First-principles data

r2SCAN+rVV10 gives Ru(acac)3 adsorbed on bare Ru(0001) (not dissociated, surface concentration 0.63E14 cm-2) (remark: partly dissociated, with a bond stretched by over 18%) a deformation energy of the substrate of 0.49 eV, an adsorbate deformation energy of 5.54 eV, an interaction energy between the distorted adsorbate and distorted surface of -10.38 eV and a nonlocal dispersion component of E_ads of -2.06 eV.

rev-vdW-DF2 on r2SCAN+rVV10 geometries predicts that one CO2 molecule in Si28B24N54C8H10 model of amorphous SiBCN with 8 at.% hydrogen (remark: not checked against measurements; the glass is a bond-switching model; for the intact gas, which may also react with the glass; may be too low, as a cell with no path isn't counted; in some cells the gas reacts beyond the saddle) has a median permeation barrier over 3 cells (highest point on the lowest-barrier path through the glass, relative to the free gas) of 0.95 eV and an overall diffusion barrier along the optimal minimum-energy path (MEP) through the glass, referenced to the lowest-energy site (3-cell median) of 1.38 eV.

transition-state theory on optB88-vdW//r2SCAN+rVV10 (no better than guessing on published processes) gives the initial uptake of (diisopropylamino)silane after the inhibitor (dimethylamino)trimethylsilane (100 Pa; a layer with a one-molecule gap in each cell wherever it stays) on bare Mo(110) vs. amorphous Si3N4 (4.3 nm⁻² NH2, 4.3 nm⁻² NH) (precursor pressure of 10 Pa) (remark: r2SCAN+rVV10 missed its lab check on sticking probabilities; first steps on ideal surfaces, not a film's selectivity; one patch of a glass that a learned potential made; the slab has a lower form; this approach missed its lab check on selectivity; uptake on Mo(110) may be too high; uptake on Si3N4 may be too low) a base-10 logarithm of the uptake rate on Mo(110) relative to Si3N4 at 150 °C of 11.4, a base-10 logarithm of the uptake rate on Mo(110) relative to Si3N4 at 250 °C of 10.4 and a base-10 logarithm of the uptake rate on Mo(110) relative to Si3N4 at 350 °C of 9.8.

DD-r2SCAN gives N_O–V_O in β-gallium(III) oxide (space group C2/m) (lowest-energy configuration for each charge state) (remark: not checked against measurements) a defect relaxation volume in charge state +1 at EF = E_VBM of 7.0 Å^3, a relaxation volume (charge state +1, electron reservoir at the CBM) of 14.2 Å^3, a strain derivative of the defect formation energy, dE_f/dε, for biaxial tension in the (001) plane, q = +1, EF at the VBM of -66 meV/% and a slope of defect formation energy vs. tensile strain, uniaxial stress along [100], charge +1, Fermi level at the valence band edge of -4 meV/%.

DFT-r2SCAN predicts that a Ga atom (bonded to 4 O at 1.85 to 1.89 Å) in amorphous InGaZnO4 generated with a cooling rate of 270 K/ps (no defects, quench #6) (remark: such values missed their lab check; a learned potential made the glass) has a C_Q (e²qQ/h) of ⁷¹Ga of 21.4 MHz and a quadrupolar asymmetry parameter ηQ of 0.46.

r2SCAN ΔSCF on r2SCAN+rVV10 geometries predicts that a surface Al atom (bonded to 3 O, and to N of the adsorbate; 0.4 Å above the adsorbate-free surface's top heavy atom) beside intact adsorbed SiMe3(NHSiMe3) on pristine (0001) facet of α-phase Al2O3 (coverage 0.73 × 10¹⁴ cm⁻²) (remark: its lab check passed, but had no case like this) has an Al 2p3/2 BE shift from the substrate signal of -0.31 eV, an initial-state component of the Al 2p3/2 binding energy shift with respect to the substrate line of -0.52 eV and a final-state contribution to the Al 2p3/2 core-level shift relative to the substrate peak of 0.21 eV.

r2SCAN+rVV10 gives an O atom (in a molecule with no bond to the surface; bonded to H and C; donating an H bond to O) of intact adsorbed acetic acid on Si(100)-(2×1), with one OH and one H on each dimer, and every OH on the same side of the row (coverage 0.85 per nm²) (remark: at best metastable, as a reacted form is lower) an O-H bond distance of 1.00 Å, an O-C bond distance of 1.32 Å, a length of the hydrogen bond donated to oxygen, measured between H and the acceptor of 1.65 Å and a Δz above the uppermost heavy atom of the adsorbate-free surface of 1.6 Å.

r2SCAN ΔSCF on r2SCAN+rVV10 geometries gives a C atom (in C2H5N; bonded to 2 H and N, and to 3 Mo of the surface) of the adsorbed product of the step NMe2* → MeN=CH2* + H* (earlier: NMe2 is adsorbed alone) on clean Mo(110) surface (coverage 0.89 × 10¹⁴ cm⁻²) (remark: its lab check passed, but had no case like this; the product may have lower forms) a BE(C 1s) relative to the Fermi edge with single-line experimental calibration of 284.90 eV.